Calculated properties

- Gd5Pd2O12 (C2/m): r2SCAN net magnetic moment 1.79 μB/atom
- V6Mn5Fe (Immm): r2SCAN net magnetic moment 0.16 μB/atom